Simulation summary

Calculations on triclinic RbAg2TeCl8 in P-1, triclinic with DFT-HSE06 yield a calculated VBM–CBM gap of 0.2 eV. Calculations on trigonal CuSbTeO6 in P-31c, trigonal with r2SCAN+U yield an absolute value of the nuclear quadrupole coupling constant of oxygen of 7.32 MHz and a highest nuclear quadrupole resonance frequency of oxygen of 2.02 MHz. With DFT-HSE06, we obtain for tetragonal Ce4ThO10 in I4/m, tetragonal a calculated VBM–CBM gap of 3.5 eV. With DFT-r2SCAN, we obtain for orthorhombic Pd3GaAs in Pmc2_1, orthorhombic a plasma frequency of 4.06 eV, a Fermi velocity v_F (rms) of 5.48 ×10⁵ m/s, a ρλ of 17.3 ×10⁻¹⁶ Ω m², a lowest Drude plasma frequency of 3.08 eV, a ħω_p (max) of 4.73 eV and a resistivity × MFP along the best axis of 13.3 ×10⁻¹⁶ Ω m². Calculations on trigonal Tl3CaCu2F9 in P-3m1, trigonal with DFT-r2SCAN yield an abs(m_spin) on Cu (SOC) of 0.77 μB and a total spin magnetization with SOC of 1.99 μB per formula unit. Calculations on tetragonal HfGeTe in P4/nmm, tetragonal with DFT-HSE06 yield a calculated VBM–CBM gap of 0.0 eV. Calculations on TiAl28 in I-43m with DFT-r2SCAN yield a N(E_F) of 0.49 per eV per atom. With DFT-r2SCAN, we obtain for tetragonal CoPd3Cu2 in P4/mmm, tetragonal a mean net atomic charge of Co from Bader analysis of 0.48 e, a mean net atomic charge of Pd from Bader analysis of -0.32 e and a mean net atomic charge of Cu from Bader analysis of 0.23 e. Calculations on monoclinic C5H4N2O5Pb in P2_1/c, monoclinic with r2SCAN+rVV10 shifted to the HSE06 gap yield a n (E ∥ c, λ = 589 nm) of 1.66, a refractive index at 589 nm normal to the bc plane of 2.04 and a refractive index for 589 nm light polarised parallel to the b-axis of 2.18. With r2SCAN+rVV10, we obtain for triclinic AuSe4S2Cl2 in P-1, triclinic a mean Bader basin volume V_Bader of Au of 22.5 Å3, a mean Bader basin volume V_Bader of Se of 24.3 Å3, a mean Bader basin volume V_Bader of S of 27.1 Å3 and a mean Bader basin volume V_Bader of Cl of 28.2 Å3. Calculations on TiTa2B6 in P6/mmm with DFT-r2SCAN yield a spectral width of the hyperbolic regime of 0.00 eV and an average interband ε₂ between 800 and 2500 nm of 27. Calculations on orthorhombic SrPrCuTe3 in Cmcm, orthorhombic with DFT-HSE06 (remark: 4f levels left out) yield a calculated VBM–CBM gap of 1.1 eV. With DFT-r2SCAN, we obtain for orthorhombic Y2RuPtAl4 in Amm2, orthorhombic a G of 46.0 GPa, an elastic modulus of 119 GPa, a Poisson coefficient of 0.29, a mass per unit volume of 6.33 g/cm³, a bulk modulus of 92.1 GPa and an A^U of 0.93. With r2SCAN+U, we obtain for MnV2O4 in P21/c a hole effective mass m_h* at 26° from the (100) normal of 3.2 m_e and a hole effective mass along a direction 12° from [10−1] of 3.9 m_e. Calculations on rhombohedral CaMgP2Se6 in R3, rhombohedral with r2SCAN+rVV10 yield a bulk modulus B_0 of 25 GPa. With DFT-r2SCAN, we obtain for tetragonal Sr2Mg4Ag3Zn in P-4m2, tetragonal an unscreened Drude plasma frequency ħω_p of 5.00 eV, a smallest eigenvalue of the unscreened plasma frequency tensor of 4.16 eV, a lowest plasmon frequency of 8.59 eV, a quasi-static Q_LSPR (−ε_1/ε_2) at 633 nm of 2.4, a solar-weighted absorptance of an optically thick sample of 18 % and a visible light transmittance of a 10 nm film of 44 %. Calculations on cubic TiRuIrIn in F-43m, cubic with DFT-r2SCAN yield a R(450 nm) of 57 %, a R(550 nm) of 50 %, a R(633 nm) of 56 % and a R(650 nm) of 57 %. Calculations on Hf2ZrAs in Cmcm with DFT-r2SCAN yield a N(E_F) of 0.56 per eV per atom. With r2SCAN+rVV10, we obtain for tetragonal MnAl2Te4 in I-4, tetragonal a m*_DOS (electrons) of 1.2 m_e, a CB effective density of states at 300 K of 3.3e+19 cm⁻³, a splitting between the lowest CB and the next like-spin CB of 0.01 eV, an effective hole mass of 1.5 m_e, a valence-band density-of-states effective mass of 2.3 m_e and a N_V (300 K) of 8.6e+19 cm⁻³. Calculations on La4GeCBi in Cmcm with DFT-r2SCAN yield a calculated VBM–CBM gap of 0.0 eV. With DFT-r2SCAN, we obtain for TaNb12Bi3 in Pmmm a N_5d(E_F) of Ta in states/(eV·Ta atom) of 0.43, a N_4d(E_F) of Nb in states/(eV·Nb atom) of 0.61, a N_6s(E_F) of Bi in states/(eV·Bi atom) of 0.011 and a N_6p(E_F) of Bi in states/(eV·Bi atom) of 0.070. With DFT-HSE06, we obtain for monoclinic Na2CdHfO4 in P2/m, monoclinic a calculated VBM–CBM gap of 3.9 eV. Calculations on orthorhombic Ag4AuZn in Amm2, orthorhombic with DFT-r2SCAN yield a mean net atomic charge of Ag from Bader analysis of 0.01 e, a mean net atomic charge of Au from Bader analysis of -0.30 e and a mean net atomic charge of Zn from Bader analysis of 0.28 e. With r2SCAN+U, we obtain for Mg14ZnMnO16 in P4/mmm a convex hull distance ΔE_hull of 13 meV per atom and a mass per unit volume of 3.94 g/cm³.